Q: What does r²SCAN+rVV10 with HSE06 band edges give for AgAlTe2(110) deposited on BaMg2P2(0001), lattice match 2?
A: The valence offset (film less substrate) is 0.184 eV and the conduction offset (film less substrate) is 0.389 eV.

Task: estimate the r²SCAN+rVV10 with HSE06 band edges result for Mg2SiO4(100) deposited on HfSiO4(110).
Answer: valence offset (film less substrate) 2.76 eV and conduction offset (film less substrate) 2.25 eV

Task: estimate the r²SCAN+rVV10 with HSE06 band edges result for Sr2TiO4(001) deposited on AlP(100).
Answer: valence offset (film less substrate) -2.34 eV and conduction offset (film less substrate) -1.07 eV

Q: What does r²SCAN+rVV10 with HSE06 band edges give for Pnma Ca2SiO4(100) on R-3m RbTbSe2(10-11) (remark: 4f levels left out)?
A: The valence offset (film less substrate) is -0.956 eV and the conduction offset (film less substrate) is 2.44 eV.

Task: estimate the r²SCAN+rVV10 with HSE06 band edges result for Tm2O3(110) deposited on InF3(10-14) (remark: 4f levels left out).
Answer: valence offset (film less substrate) 2.60 eV and conduction offset (film less substrate) 1.80 eV

Task: estimate the r²SCAN+rVV10 with HSE06 band edges result for Sb2S3(100) deposited on HfGeTe4(010).
Answer: valence offset (film less substrate) -0.964 eV and conduction offset (film less substrate) 0.169 eV

Task: estimate the r²SCAN+rVV10 with HSE06 band edges result for MgGeAs2(110) deposited on GaAs(110).
Answer: valence offset (film less substrate) -0.330 eV and conduction offset (film less substrate) -0.123 eV

Q: What does r²SCAN+rVV10 with HSE06 band edges give for 4H SiC(11-20) deposited on SrCaSn(100)?
A: The valence offset (film less substrate) is -1.02 eV and the conduction offset (film less substrate) is 1.51 eV.

Q: What does r²SCAN+rVV10 with HSE06 band edges give for Ba3P4(110) deposited on ZnO(0001)B, lattice match 3?
A: The valence offset (film less substrate) is 2.39 eV and the conduction offset (film less substrate) is 0.941 eV.

Q: What does r²SCAN+rVV10 with HSE06 band edges give for SrMoO4(001) deposited on As2Te3(001)?
A: The valence offset (film less substrate) is -3.29 eV and the conduction offset (film less substrate) is 1.23 eV.

Q: What does r²SCAN+rVV10 with HSE06 band edges give for SrZrN2(10-14) deposited on SrS(100)?
A: The valence offset (film less substrate) is 1.98 eV and the conduction offset (film less substrate) is -0.288 eV.

Task: estimate the r²SCAN+rVV10 with HSE06 band edges result for Ba2BiSbO6(10-14) deposited on WSe2(0001), lattice match 2.
Answer: valence offset (film less substrate) -0.608 eV and conduction offset (film less substrate) 0.678 eV

Q: What does r²SCAN+rVV10 with HSE06 band edges give for R-3m KDyS2(0001) on Cmcm Ta3N5(001) (remark: 4f levels left out)?
A: The valence offset (film less substrate) is 0.376 eV and the conduction offset (film less substrate) is 1.30 eV.

Task: estimate the r²SCAN+rVV10 with HSE06 band edges result for KCl(100) deposited on rhombohedral Al2O3(01-12).
Answer: valence offset (film less substrate) -0.472 eV and conduction offset (film less substrate) -2.07 eV

Task: estimate the r²SCAN+rVV10 with HSE06 band edges result for Si2CN4(100) deposited on cubic CdS(110).
Answer: valence offset (film less substrate) -0.467 eV and conduction offset (film less substrate) 3.19 eV

Task: estimate the r²SCAN+rVV10 with HSE06 band edges result for Te(10-10) deposited on LaYO3(100).
Answer: valence offset (film less substrate) 2.85 eV and conduction offset (film less substrate) -3.10 eV